Calculated properties

tetragonal strontium bismuth sulfide Sr<sub>3</sub>BiS<sub>4</sub> (100) in I4/mmm, tetragonal, slab thickness = 9.0 Å
functional: HSE
calculated VBM–CBM gap: 0.00 eV

hexagonal C2 S1 V4 Zn1 (11-20) in P-6m2, hexagonal, slab thickness = 4.5 Å
functional: GGA-PBEsol
E<sub>surf</sub>: 2.50 J/m^2